DFT results

1. bare Mo(110) versus aminated monoclinic HfO2(001), with 3.8 bridging NH2 and 3.8 bridging OH per nm², initial uptake of MoO2Cl2 with no inhibitor, precursor at 10 Pa: transition-state theory on rev-vdW-DF2//r2SCAN+rVV10 (no better than guessing on published processes) (remark: this method missed its lab check on sticking probabilities; first steps on ideal surfaces, not a film's selectivity; the limits are for a further step that takes 1 s or no time; the slab has a lower form; this approach missed its lab check on selectivity; uptake on Mo(110) may be too high; uptake on nitrided HfO2 may be too high) lower limit of log10 of the uptake rate on Mo(110) over that on nitrided HfO2 (400 °C) 0.2, lower limit of log10 of the uptake rate on Mo(110) over that on nitrided HfO2 (550 °C) 0.8, upper limit of log10 of the uptake rate on Mo(110) over that on nitrided HfO2 (400 °C) 1.8, upper limit of log10 of the uptake rate on Mo(110) over that on nitrided HfO2 (550 °C) 2.3
2. clean Mo(110) surface, reaction Ta(NtBu)(NMe2)3 → C10H26N4Ta* + H* (by C-H scission; Ta(NtBu)(NMe2)3 = (tert-butylimido)tris(dimethylamido)tantalum) at a full inhibitor layer of (dimethylamino)trimethylsilane (bound by SiMe3(NMe2) → SiC5H14N* + ½ H2; 2.0 per nm²), 1.54 nm² cell: optB88-vdW//r2SCAN+rVV10 (remark: not checked against measurements; a product has no bond to the surface, and might desorb) ΔEr for forming the adsorbed products from the non-interacting reactants 0.02 eV